Computed values

| Compound | Symmetry | Method | ρ [g/cc] | Formation energy ΔE_cp relative to the most competing phases [meV atom⁻¹] | Fermi-level density of states [per eV per atom] |
|---|---|---|---|---|---|
| Ca3SiO | Pm-3m | GGA-PBEsol | 2.70 | -30 | 0.01 |